DFT results

With HISS, we obtain for oxygen vacancy in amorphous In–Ga–O (In:Ga = 2:1) (180-atom sample no. 6) (remark: a learned potential made the glass; not checked against measurements; the highest saddle's energy is only estimated; corrected for the glass's own relaxation) an activation energy for long-range migration out of the deepest trap site, charge +2 of 1.80 eV.